Simulation summary

* C3H6O2 (P2_1/c, #14): r2SCAN+rVV10 shifted to the HSE06 gap refractive index n (λ → ∞) 1.54, electronic dielectric constant 2.38, optical constant n at 589 nm 1.56, long-wavelength birefringence 0.130, birefringence at a wavelength of 589 nm 0.136, Abbe number V_d 69
* SrY2IrO6 (P2_1/c, #14): r2SCAN shifted to the HSE06 gap refractive index n (λ → ∞) 2.14, electronic dielectric constant 4.58, optical constant n at 589 nm 2.15, long-wavelength birefringence 0.161, birefringence at a wavelength of 589 nm 0.345, photon energy at which the direct absorption coefficient reaches 1 μm⁻¹ 1.77 eV
* BaPt4As6 (C2/c, #15): r2SCAN shifted to the HSE06 gap refractive index n (λ → ∞) 4.33, electronic dielectric constant 18.8, optical constant n at 589 nm 5.05, long-wavelength birefringence 0.094, birefringence at a wavelength of 589 nm 0.581, photon energy at which the direct absorption coefficient reaches 1 μm⁻¹ 0.87 eV
* Ra2MnPuO6 (Fmmm, #69): r2SCAN+U shifted to the HSE06 gap refractive index n (λ → ∞) 2.17, electronic dielectric constant 4.73, optical constant n at 589 nm 2.25, long-wavelength birefringence 0.125, birefringence at a wavelength of 589 nm 0.139, Abbe number V_d 17